First-principles data

Cr5V3 [Im-3m], neutral antisite vanadium on the Cr sublattice (next to 2 Cr and 6 V), 32-atom cell, Cr-rich
functional: SevenNet-0 (machine-learned potential)
defect formation energy: 0.42 eV

CaCu4La2Si4 [Immm], neutral antisite Cu on the Si sublattice (Cu_Si) (3-fold site), 33-atom cell, from the pure elements
functional: DFT (PBEsol)
defect formation energy: 1.47 eV

ZrSe2 [P63/mmc], neutral Zr vacancy (site 2 of 2), 36-atom cell, Se-rich
functional: MS-PBEl
remark: doubtful: it includes the strain energy of another functional's geometry
defect formation energy: 0.68 eV

AlSc4Zn3 [R-3m], neutral Sc vacancy (V_Sc) (14-fold site), 32-atom cell, from the pure elements
functional: DFT (PBEsol)
defect formation energy: 2.35 eV

In2PdPt2Ti3Zn [Amm2], neutral Pt vacancy (V_Pt), 27-atom cell, from the pure elements
functional: r2SCAN meta-GGA
defect formation energy: 3.28 eV

Cu4Ni3 [I4/mmm], neutral Ni vacancy (V_Ni) (next to 8 Cu and 4 Ni), 35-atom cell, Ni-rich
functional: r²SCAN+rVV10
remark: doubtful: it includes the strain energy of another functional's geometry
defect formation energy: 1.23 eV

AsIn7P3Sb3 [Cm], neutral antisite P on the In sublattice (P_In) (site 6 of 7), 42-atom cell, from the pure elements
functional: r²SCAN+D4+SOC
remark: doubtful: it includes the strain energy of another functional's geometry
defect formation energy: 2.62 eV

molybdenum mononitride (MoN) [Pm-3m], neutral B in an interstitial position (B_i), 24-atom cell, Mo-rich
functional: DFT (PBEsol)
defect formation energy: -0.15 eV

Ba3GaO5 [I4/mcm], neutral O vacancy (V_O) (6-fold site), 36-atom cell, from the pure elements
functional: DFT (PBEsol)
defect formation energy: 0.42 eV

Ge5SiSn2 [Pmm2], neutral antisite Sn on the Ge sublattice (Sn_Ge) (site 1 of 5), 32-atom cell, from the pure elements
functional: optPBE-vdW
remark: doubtful: it includes the strain energy of another functional's geometry
defect formation energy: 0.41 eV

Al2CuNi3 [P4/mmm], neutral antisite Ni on the Cu sublattice (Ni_Cu), 24-atom cell, from the pure elements
functional: r2SCAN meta-GGA
defect formation energy: 0.20 eV

TiPtNiZn [I-4m2], neutral Ti-on-Zn antisite, 32-atom cell, from the pure elements
functional: HSE06 hybrid DFT
remark: doubtful: it includes the strain energy of another functional's geometry
defect formation energy: 0.74 eV

disodium peroxide (NaO) [P6_3/mmc], neutral He in an interstitial position (He_i), 32-atom cell, O-rich
functional: HSE06 hybrid DFT
remark: doubtful: it includes the strain energy of another functional's geometry
defect formation energy: 0.76 eV

Mo3S5Se3V [P3m1], neutral Se vacancy (Vac_Se) (site 2 of 3), 36-atom cell, from the pure elements
functional: DFT-LDA
remark: doubtful: it includes the strain energy of another functional's geometry
defect formation energy: 2.93 eV

Ba2O6RuTi [Fm-3m], neutral antisite Ru on the Ti sublattice (Ru_Ti), 40-atom cell, from the pure elements
functional: r2SCAN meta-GGA
defect formation energy: 7.26 eV

Al4NiPt3Sr2 [P-4m2], neutral antisite Al on the Sr sublattice (Al_Sr), 30-atom cell, from the pure elements
functional: r2SCAN meta-GGA
defect formation energy: 2.31 eV